r²SCAN+rVV10 run on α-cristobalite SiO₂(101) surface with 4.9 single silanol groups/nm², reaction Y-O-H* + TiCl4 → Y-O-TiCl3* + HCl (next cycle's ligand exchange; following O-H* + YCp3 → O-Y(C5H5)2* + CpH and then O-Y(C5H5)2* + H2O → O-Y(C5H5)(OH)* + CpH and then O-Y(C5H5)(OH)* + H2O → O-Y(OH)2* + CpH; the grafted Y is bonded to three O and one OH of the surface), 1.63 nm² supercell (remark: not checked against measurements; a surface group had already gained or lost an atom, unlike in the equation; the starting fragment isn't quite the equation's) finished: pre-reaction adsorption energy (negative = energetically favorable) = -2.04 eV, ΔE_rxn (separated reactants → separated products) = -1.01 eV, reaction energy from separated reactants to separated products at the most favorable site found = -1.17 eV, reaction energy from isolated reactants to adsorbed products (before desorption) = -1.43 eV, E_des of the gas-phase product = 0.42 eV
r²SCAN+rVV10 run on Si(100)-2×1 with the dangling bond of every dimer atom saturated by one H, etch step (*Si)2(*SiH)Si• + CH2F2(g) → (*Si)2(*SiH)SiF + CH2F(g) (the dangling bond taking F from CH2F2), 1.18 nm² surface cell (remark: not checked against measurements) finished: energy of adsorption before reaction (negative = favourable) = -0.20 eV, ΔE (separated reactants → separated products) = -0.67 eV, reaction energy from separated reactants to adsorbed products = -0.90 eV, desorption energy E_des of the volatile product = 0.23 eV